Calculated properties

At the AMSET without the carriers' screening of phonons (r2SCAN's bands fitted to HSE06's, with spin-orbit coupling) level, ordered KAs0.5P0.5 in P212121 (temperature: 600, bands: hse06, carriers: electrons, doping: 19) shows an n-type carrier mobility at 600 K computed with AMSET of 9 cm2/V·s, an AMSET electron mobility along the second-best axis at 600 K of 6 cm2/V·s, a fraction of electron scattering due to polar phonons in the pure crystal at 600 K of 97 %, a polar optical phonon scattering rate of electrons in the pure crystal at 600 K of 311.0 per ps, an AMSET-calculated mobility at 600 K for an electron concentration of 10¹⁹ cm⁻³ of 8 cm2/V·s and an electrical conductivity at an electron concentration of 10¹⁹ cm⁻³ and 600 K (AMSET) of 13 S/cm.
At the AMSET without the carriers' screening of phonons (r2SCAN's bands fitted to HSE06's, with spin-orbit coupling) level, AgCdInS3 in Cm shows an n-type carrier mobility at 600 K computed with AMSET of 101 cm2/V·s, an n-type PF_max at 600 K calculated with AMSET of 4.1 μW/(cm K²), a Seebeck coefficient calculated with AMSET at 600 K and an electron concentration of 10¹⁹ cm⁻³ of -177 uV/K, a peak dimensionless figure of merit for electron carriers at 600 K with an assumed phonon thermal conductivity κ_ph of 0.20, an AMSET electron mobility along the second-best axis at 600 K of 100 cm2/V·s and a polar optical phonon scattering rate of electrons in the pure crystal at 600 K of 85.9 per ps.
According to AMSET without the carriers' screening of phonons (r2SCAN's bands fitted to HSE06's, with spin-orbit coupling), Sn2Se3 in Pnma (temperature: 600, bands: hse06, carriers: electrons, doping: 19) has an n-type carrier mobility at 600 K computed with AMSET of 20 cm2/V·s, an AMSET electron mobility along the second-best axis at 600 K of 15 cm2/V·s, a fraction of electron scattering due to polar phonons in the pure crystal at 600 K of 94 %, a polar optical phonon scattering rate of electrons in the pure crystal at 600 K of 149.9 per ps, an AMSET-calculated mobility at 600 K for an electron concentration of 10¹⁹ cm⁻³ of 19 cm2/V·s and an electrical conductivity at an electron concentration of 10¹⁹ cm⁻³ and 600 K (AMSET) of 31 S/cm.
According to AMSET without the carriers' screening of phonons (r2SCAN's bands fitted to HSE06's, with spin-orbit coupling), ScGe2SbTe6 in R3 (temperature: 600, bands: hse06, carriers: electrons, doping: 19) has an n-type carrier mobility at 600 K computed with AMSET of 12 cm2/V·s, an AMSET electron mobility along the second-best axis at 600 K of 17 cm2/V·s, a fraction of electron scattering due to polar phonons in the pure crystal at 600 K of 97 %, a polar optical phonon scattering rate of electrons in the pure crystal at 600 K of 141.4 per ps, an AMSET-calculated mobility at 600 K for an electron concentration of 10¹⁹ cm⁻³ of 11 cm2/V·s and an electrical conductivity at an electron concentration of 10¹⁹ cm⁻³ and 600 K (AMSET) of 17 S/cm.
According to AMSET without the carriers' screening of phonons (r2SCAN's bands fitted to HSE06's, with spin-orbit coupling), GeAsTe in Pnna (temperature: 600, bands: hse06, carriers: electrons, doping: 19) has an n-type carrier mobility at 600 K computed with AMSET of 75 cm2/V·s, an AMSET electron mobility along the second-best axis at 600 K of 96 cm2/V·s, a fraction of electron scattering due to polar phonons in the pure crystal at 600 K of 88 %, a polar optical phonon scattering rate of electrons in the pure crystal at 600 K of 54.4 per ps, an AMSET-calculated mobility at 600 K for an electron concentration of 10¹⁹ cm⁻³ of 59 cm2/V·s and an electrical conductivity at an electron concentration of 10¹⁹ cm⁻³ and 600 K (AMSET) of 94 S/cm.
According to AMSET without the carriers' screening of phonons (r2SCAN's bands fitted to HSE06's, with spin-orbit coupling), ordered Bi2Te1.5S1.5 in R3m has an n-type carrier mobility at 600 K computed with AMSET of 22 cm2/V·s, a Seebeck coefficient calculated with AMSET at 600 K and an electron concentration of 10¹⁹ cm⁻³ of -39 uV/K, an AMSET electron mobility along the second-best axis at 600 K of 31 cm2/V·s, a polar optical phonon scattering rate of electrons in the pure crystal at 600 K of 156.5 per ps, a fraction of electron scattering due to polar phonons in the pure crystal at 600 K of 84 % and an electrical conductivity at an electron concentration of 10¹⁹ cm⁻³ and 600 K (AMSET) of 76 S/cm.
According to AMSET without the carriers' screening of phonons (r2SCAN's bands fitted to HSE06's, with spin-orbit coupling), 2H-MoTe2 has an n-type carrier mobility at 600 K computed with AMSET of 207 cm2/V·s, an n-type PF_max at 600 K calculated with AMSET of 115.0 μW/(cm K²), a Seebeck coefficient calculated with AMSET at 600 K and an electron concentration of 10¹⁹ cm⁻³ of -478 uV/K, a peak dimensionless figure of merit for electron carriers at 600 K with an assumed phonon thermal conductivity κ_ph of 2.90, an AMSET electron mobility along the second-best axis at 600 K of 209 cm2/V·s and a polar optical phonon scattering rate of electrons in the pure crystal at 600 K of 12.3 per ps.
At the AMSET without the carriers' screening of phonons (r2SCAN's bands fitted to HSE06's, with spin-orbit coupling) level, CuGaGeTe4 in I-4 (temperature: 600, bands: hse06, carriers: electrons, doping: 19) shows an n-type carrier mobility at 600 K computed with AMSET of 78 cm2/V·s, an AMSET electron mobility along the second-best axis at 600 K of 85 cm2/V·s, a fraction of electron scattering due to polar phonons in the pure crystal at 600 K of 97 %, a polar optical phonon scattering rate of electrons in the pure crystal at 600 K of 37.9 per ps, an AMSET-calculated mobility at 600 K for an electron concentration of 10¹⁹ cm⁻³ of 59 cm2/V·s and an electrical conductivity at an electron concentration of 10¹⁹ cm⁻³ and 600 K (AMSET) of 95 S/cm.
At the AMSET without the carriers' screening of phonons (r2SCAN's bands fitted to HSE06's, with spin-orbit coupling) level, CsNi2CoO6 in P-31m (temperature: 600, bands: hse06, carriers: electrons, doping: 19) shows an n-type carrier mobility at 600 K computed with AMSET of 1 cm2/V·s, an AMSET electron mobility along the second-best axis at 600 K of 1 cm2/V·s, a fraction of electron scattering due to polar phonons in the pure crystal at 600 K of 97 %, a polar optical phonon scattering rate of electrons in the pure crystal at 600 K of 642.7 per ps, an AMSET-calculated mobility at 600 K for an electron concentration of 10¹⁹ cm⁻³ of 1 cm2/V·s and an electrical conductivity at an electron concentration of 10¹⁹ cm⁻³ and 600 K (AMSET) of 1 S/cm.
According to AMSET without the carriers' screening of phonons (r2SCAN's bands fitted to HSE06's, with spin-orbit coupling), cinnabar-type HgSe in P3121 (temperature: 600, bands: hse06, carriers: electrons, doping: 19) has an n-type carrier mobility at 600 K computed with AMSET of 25 cm2/V·s, an AMSET electron mobility along the second-best axis at 600 K of 20 cm2/V·s, a fraction of electron scattering due to polar phonons in the pure crystal at 600 K of 98 %, a polar optical phonon scattering rate of electrons in the pure crystal at 600 K of 177.1 per ps, an AMSET-calculated mobility at 600 K for an electron concentration of 10¹⁹ cm⁻³ of 25 cm2/V·s and an electrical conductivity at an electron concentration of 10¹⁹ cm⁻³ and 600 K (AMSET) of 40 S/cm.
According to AMSET without the carriers' screening of phonons (r2SCAN's bands fitted to HSE06's, with spin-orbit coupling), BaHgCdSb2 in Pnma (temperature: 600, bands: hse06, carriers: electrons, doping: 19) has an n-type carrier mobility at 600 K computed with AMSET of 180 cm2/V·s, an AMSET electron mobility along the second-best axis at 600 K of 217 cm2/V·s, a fraction of electron scattering due to polar phonons in the pure crystal at 600 K of 96 %, a polar optical phonon scattering rate of electrons in the pure crystal at 600 K of 49.4 per ps, an AMSET-calculated mobility at 600 K for an electron concentration of 10¹⁹ cm⁻³ of 150 cm2/V·s and an electrical conductivity at an electron concentration of 10¹⁹ cm⁻³ and 600 K (AMSET) of 249 S/cm.
According to AMSET without the carriers' screening of phonons (r2SCAN's bands fitted to HSE06's, with spin-orbit coupling), As2Te2Se in P21/c (temperature: 600, bands: hse06, carriers: electrons, doping: 19) has an n-type carrier mobility at 600 K computed with AMSET of 35 cm2/V·s, an AMSET electron mobility along the second-best axis at 600 K of 30 cm2/V·s, a fraction of electron scattering due to polar phonons in the pure crystal at 600 K of 85 %, a polar optical phonon scattering rate of electrons in the pure crystal at 600 K of 61.3 per ps, an AMSET-calculated mobility at 600 K for an electron concentration of 10¹⁹ cm⁻³ of 27 cm2/V·s and an electrical conductivity at an electron concentration of 10¹⁹ cm⁻³ and 600 K (AMSET) of 43 S/cm.
According to AMSET, without screening, in r2SCAN with spin-orbit coupling, HgS in Pnma (temperature: 600, carriers: electrons, doping: 19) has an n-type carrier mobility at 600 K computed with AMSET of 12 cm2/V·s, a Seebeck coefficient calculated with AMSET at 600 K and an electron concentration of 10¹⁹ cm⁻³ of -426 uV/K and an n-type PF_max at 600 K calculated with AMSET of 12.0 μW/(cm K²).
At the AMSET without the carriers' screening of phonons (r2SCAN's bands fitted to HSE06's, with spin-orbit coupling) level, In4TeSe2 in Pnnm (temperature: 600, bands: hse06, carriers: electrons, doping: 19) shows an n-type carrier mobility at 600 K computed with AMSET of 102 cm2/V·s, an AMSET electron mobility along the second-best axis at 600 K of 99 cm2/V·s, a fraction of electron scattering due to polar phonons in the pure crystal at 600 K of 97 %, a polar optical phonon scattering rate of electrons in the pure crystal at 600 K of 91.5 per ps, an AMSET-calculated mobility at 600 K for an electron concentration of 10¹⁹ cm⁻³ of 99 cm2/V·s and an electrical conductivity at an electron concentration of 10¹⁹ cm⁻³ and 600 K (AMSET) of 158 S/cm.
At the AMSET without the carriers' screening of phonons (r2SCAN's bands fitted to HSE06's, with spin-orbit coupling) level, Se8S in C2 shows an n-type carrier mobility at 600 K computed with AMSET of 70 cm2/V·s, an n-type PF_max at 600 K calculated with AMSET of 5.9 μW/(cm K²), a Seebeck coefficient calculated with AMSET at 600 K and an electron concentration of 10¹⁹ cm⁻³ of -251 uV/K, a peak dimensionless figure of merit for electron carriers at 600 K with an assumed phonon thermal conductivity κ_ph of 0.30, an AMSET electron mobility along the second-best axis at 600 K of 55 cm2/V·s and a polar optical phonon scattering rate of electrons in the pure crystal at 600 K of 34.3 per ps.
At the AMSET without the carriers' screening of phonons (r2SCAN's bands fitted to HSE06's, with spin-orbit coupling) level, chalcopyrite MgSnAs2 in I-42d (temperature: 600, bands: hse06, carriers: electrons, doping: 19) shows an n-type carrier mobility at 600 K computed with AMSET of 549 cm2/V·s, an AMSET electron mobility along the second-best axis at 600 K of 523 cm2/V·s, a fraction of electron scattering due to polar phonons in the pure crystal at 600 K of 94 %, a polar optical phonon scattering rate of electrons in the pure crystal at 600 K of 23.4 per ps, an AMSET-calculated mobility at 600 K for an electron concentration of 10¹⁹ cm⁻³ of 283 cm2/V·s and an electrical conductivity at an electron concentration of 10¹⁹ cm⁻³ and 600 K (AMSET) of 453 S/cm.
At the AMSET without the carriers' screening of phonons (r2SCAN's bands fitted to HSE06's, with spin-orbit coupling) level, ordered Mg0.5Hg0.25Zn0.25Sb in Pc (temperature: 600, bands: hse06, carriers: electrons, doping: 19) shows an n-type carrier mobility at 600 K computed with AMSET of 124 cm2/V·s, an AMSET electron mobility along the second-best axis at 600 K of 130 cm2/V·s, a fraction of electron scattering due to polar phonons in the pure crystal at 600 K of 93 %, a polar optical phonon scattering rate of electrons in the pure crystal at 600 K of 47.0 per ps, an AMSET-calculated mobility at 600 K for an electron concentration of 10¹⁹ cm⁻³ of 109 cm2/V·s and an electrical conductivity at an electron concentration of 10¹⁹ cm⁻³ and 600 K (AMSET) of 174 S/cm.
At the AMSET without the carriers' screening of phonons (r2SCAN's bands fitted to HSE06's, with spin-orbit coupling) level, KSnSb in P3m1 (temperature: 600, bands: hse06, carriers: electrons, doping: 19) shows an n-type carrier mobility at 600 K computed with AMSET of 131 cm2/V·s, an AMSET electron mobility along the second-best axis at 600 K of 155 cm2/V·s, a fraction of electron scattering due to polar phonons in the pure crystal at 600 K of 84 %, a polar optical phonon scattering rate of electrons in the pure crystal at 600 K of 52.0 per ps, an AMSET-calculated mobility at 600 K for an electron concentration of 10¹⁹ cm⁻³ of 106 cm2/V·s and an electrical conductivity at an electron concentration of 10¹⁹ cm⁻³ and 600 K (AMSET) of 169 S/cm.
At the AMSET without the carriers' screening of phonons (r2SCAN's bands fitted to HSE06's, with spin-orbit coupling) level, BaSe2 in I4/mcm (temperature: 600, bands: hse06, carriers: electrons, doping: 19) shows an n-type carrier mobility at 600 K computed with AMSET of 12 cm2/V·s, an AMSET electron mobility along the second-best axis at 600 K of 16 cm2/V·s, a fraction of electron scattering due to polar phonons in the pure crystal at 600 K of 92 %, a polar optical phonon scattering rate of electrons in the pure crystal at 600 K of 273.3 per ps, an AMSET-calculated mobility at 600 K for an electron concentration of 10¹⁹ cm⁻³ of 11 cm2/V·s and an electrical conductivity at an electron concentration of 10¹⁹ cm⁻³ and 600 K (AMSET) of 18 S/cm.
According to AMSET without the carriers' screening of phonons (r2SCAN's bands fitted to HSE06's, with spin-orbit coupling), Ag2BeSiTe4 in I-4 (temperature: 600, bands: hse06, carriers: electrons, doping: 19) has an n-type carrier mobility at 600 K computed with AMSET of 66 cm2/V·s, an AMSET electron mobility along the second-best axis at 600 K of 71 cm2/V·s, a fraction of electron scattering due to polar phonons in the pure crystal at 600 K of 85 %, a polar optical phonon scattering rate of electrons in the pure crystal at 600 K of 51.9 per ps, an AMSET-calculated mobility at 600 K for an electron concentration of 10¹⁹ cm⁻³ of 47 cm2/V·s and an electrical conductivity at an electron concentration of 10¹⁹ cm⁻³ and 600 K (AMSET) of 76 S/cm.
According to AMSET without the carriers' screening of phonons (r2SCAN's bands fitted to HSE06's, with spin-orbit coupling), CuAu2NbTe4 in P-42m (temperature: 600, bands: hse06, carriers: electrons, doping: 19) has an n-type carrier mobility at 600 K computed with AMSET of 24 cm2/V·s, an AMSET electron mobility along the second-best axis at 600 K of 19 cm2/V·s, a fraction of electron scattering due to polar phonons in the pure crystal at 600 K of 84 %, a polar optical phonon scattering rate of electrons in the pure crystal at 600 K of 45.7 per ps, an AMSET-calculated mobility at 600 K for an electron concentration of 10¹⁹ cm⁻³ of 17 cm2/V·s and an electrical conductivity at an electron concentration of 10¹⁹ cm⁻³ and 600 K (AMSET) of 27 S/cm.
According to AMSET without the carriers' screening of phonons (r2SCAN's bands fitted to HSE06's, with spin-orbit coupling), Tl2CdSiTe4 in I-42m (temperature: 600, bands: hse06, carriers: electrons, doping: 19) has an n-type carrier mobility at 600 K computed with AMSET of 13 cm2/V·s, an AMSET electron mobility along the second-best axis at 600 K of 13 cm2/V·s, a fraction of electron scattering due to polar phonons in the pure crystal at 600 K of 96 %, a polar optical phonon scattering rate of electrons in the pure crystal at 600 K of 214.4 per ps, an AMSET-calculated mobility at 600 K for an electron concentration of 10¹⁹ cm⁻³ of 13 cm2/V·s and an electrical conductivity at an electron concentration of 10¹⁹ cm⁻³ and 600 K (AMSET) of 20 S/cm.
At the AMSET without the carriers' screening of phonons (r2SCAN's bands fitted to HSE06's, with spin-orbit coupling) level, Ag2ZnGeSe4 in I-4 (temperature: 600, bands: hse06, carriers: electrons, doping: 19) shows an n-type carrier mobility at 600 K computed with AMSET of 219 cm2/V·s, an AMSET electron mobility along the second-best axis at 600 K of 207 cm2/V·s, a fraction of electron scattering due to polar phonons in the pure crystal at 600 K of 93 %, a polar optical phonon scattering rate of electrons in the pure crystal at 600 K of 51.0 per ps, an AMSET-calculated mobility at 600 K for an electron concentration of 10¹⁹ cm⁻³ of 152 cm2/V·s and an electrical conductivity at an electron concentration of 10¹⁹ cm⁻³ and 600 K (AMSET) of 244 S/cm.
According to AMSET without the carriers' screening of phonons (r2SCAN's bands fitted to HSE06's, with spin-orbit coupling), Pb2Ce2N2Se3 in R-3m (temperature: 600, bands: hse06, carriers: electrons, doping: 19) has an n-type carrier mobility at 600 K computed with AMSET of 0.0 cm2/V·s, an AMSET electron mobility along the second-best axis at 600 K of 0.0 cm2/V·s, a fraction of electron scattering due to polar phonons in the pure crystal at 600 K of 73 %, a polar optical phonon scattering rate of electrons in the pure crystal at 600 K of 292.9 per ps, an AMSET-calculated mobility at 600 K for an electron concentration of 10¹⁹ cm⁻³ of 0.0 cm2/V·s and an electrical conductivity at an electron concentration of 10¹⁹ cm⁻³ and 600 K (AMSET) of 0.00 S/cm.
At the AMSET without the carriers' screening of phonons (r2SCAN's bands fitted to HSE06's, with spin-orbit coupling) level, LiSrBi in Pnma (temperature: 600, bands: hse06, carriers: electrons, doping: 19) shows an n-type carrier mobility at 600 K computed with AMSET of 24 cm2/V·s, an AMSET electron mobility along the second-best axis at 600 K of 14 cm2/V·s, a fraction of electron scattering due to polar phonons in the pure crystal at 600 K of 96 %, a polar optical phonon scattering rate of electrons in the pure crystal at 600 K of 154.6 per ps, an AMSET-calculated mobility at 600 K for an electron concentration of 10¹⁹ cm⁻³ of 23 cm2/V·s and an electrical conductivity at an electron concentration of 10¹⁹ cm⁻³ and 600 K (AMSET) of 36 S/cm.
According to AMSET without the carriers' screening of phonons (r2SCAN's bands fitted to HSE06's, with spin-orbit coupling), Pb4MgSe5 in I4 (temperature: 600, bands: hse06, carriers: electrons, doping: 19) has an n-type carrier mobility at 600 K computed with AMSET of 56 cm2/V·s, an AMSET electron mobility along the second-best axis at 600 K of 44 cm2/V·s, a fraction of electron scattering due to polar phonons in the pure crystal at 600 K of 96 %, a polar optical phonon scattering rate of electrons in the pure crystal at 600 K of 132.1 per ps, an AMSET-calculated mobility at 600 K for an electron concentration of 10¹⁹ cm⁻³ of 54 cm2/V·s and an electrical conductivity at an electron concentration of 10¹⁹ cm⁻³ and 600 K (AMSET) of 86 S/cm.
According to AMSET without the carriers' screening of phonons (r2SCAN's bands fitted to HSE06's, with spin-orbit coupling), CaPbSnSe3 in P3m1 (temperature: 600, bands: hse06, carriers: electrons, doping: 19) has an n-type carrier mobility at 600 K computed with AMSET of 42 cm2/V·s, an AMSET electron mobility along the second-best axis at 600 K of 55 cm2/V·s, a fraction of electron scattering due to polar phonons in the pure crystal at 600 K of 98 %, a polar optical phonon scattering rate of electrons in the pure crystal at 600 K of 170.2 per ps, an AMSET-calculated mobility at 600 K for an electron concentration of 10¹⁹ cm⁻³ of 36 cm2/V·s and an electrical conductivity at an electron concentration of 10¹⁹ cm⁻³ and 600 K (AMSET) of 57 S/cm.